ωB97M-V without VV10//ωB97X-D3(BJ) predicts that gaseous P(vinyl) (name: vinylphosphorus) (remark: not checked against measurements) has a mean static electronic polarizability of 7.15 Å³.

ωB97M-V without VV10//ωB97X-D3(BJ) gives gaseous CHF2CHF (name: 1,2,2-trifluoroethyl radical) (remark: not checked against measurements) a mean static electronic polarizability of 4.40 Å³.

ωB97M-V without VV10//ωB97X-D3(BJ) predicts that gaseous MnMe(CO)3 (name: tricarbonyl(methyl)manganese) (remark: not checked against measurements; a ground state's spin is unsure) has a mean static electronic polarizability of 13.4 Å³.

ωB97M-V without VV10//ωB97X-D3(BJ) gives gaseous CoH(CO) (name: carbonylhydridocobalt) (remark: not checked against measurements) a mean static electronic polarizability of 6.92 Å³.

ωB97M-V without VV10//ωB97X-D3(BJ) predicts that gaseous AsH2(NHMe) (name: (methylamino)arsine) (remark: not checked against measurements) has a mean static electronic polarizability of 8.28 Å³.

ωB97M-V without VV10//ωB97X-D3(BJ) predicts that gaseous Zr(SiH3)(OMe)3 (name: trimethoxo(silyl)zirconium) (remark: not checked against measurements) has a mean static electronic polarizability of 19.9 Å³.

ωB97M-V without VV10//ωB97X-D3(BJ) gives gaseous SbCl2(SMe) (name: dichloro(methanethiolato)antimony) (remark: not checked against measurements) a mean static electronic polarizability of 15.3 Å³.

ωB97M-V without VV10//ωB97X-D3(BJ) gives gaseous SiCl3(StBu) (name: (tert-butanethiolato)trichlorosilane) (remark: not checked against measurements) a mean static electronic polarizability of 20.1 Å³.

ωB97M-V without VV10//ωB97X-D3(BJ) predicts that gaseous Mo(EtCp)(CO)2 (name: dicarbonyl(ethylcyclopentadienyl)molybdenum) (remark: not checked against measurements) has a mean static electronic polarizability of 22.1 Å³.

ωB97M-V without VV10//ωB97X-D3(BJ) gives gaseous SiCl2(NHMe2) (name: dichloro(dimethylamine)silicon) (remark: not checked against measurements) a mean static electronic polarizability of 14.4 Å³.

ωB97M-V without VV10//ωB97X-D3(BJ) gives gaseous c-C4F7 (name: heptafluorocyclobutyl radical) (remark: not checked against measurements) a mean static electronic polarizability of 7.73 Å³.

ωB97M-V without VV10//ωB97X-D3(BJ) gives gaseous Sc(SiH3)Cl2 (name: dichloro(silyl)scandium) (remark: not checked against measurements) a mean static electronic polarizability of 14.9 Å³.

ωB97M-V without VV10//ωB97X-D3(BJ) predicts that gaseous GeMe3Br (name: bromotrimethylgermane) (remark: not checked against measurements) has a mean static electronic polarizability of 13.6 Å³.

ωB97M-V without VV10//ωB97X-D3(BJ) predicts that gaseous MoS2 (name: molybdenum disulfide) (remark: not checked against measurements) has a mean static electronic polarizability of 13.8 Å³.

ωB97M-V without VV10//ωB97X-D3(BJ) gives gaseous AlH(iBu) (name: hydrido(isobutyl)aluminium) (remark: not checked against measurements) a mean static electronic polarizability of 13.7 Å³.

ωB97M-V without VV10//ωB97X-D3(BJ) gives gaseous SnMe3(SMe) (name: (methanethiolato)trimethyltin) (remark: not checked against measurements) a mean static electronic polarizability of 17.0 Å³.